Compound & Space group & Theory & Formation energy [eV per atom] \\
\hline
InAu3Sn3 & R-3 & PBEsol & -0.1 \\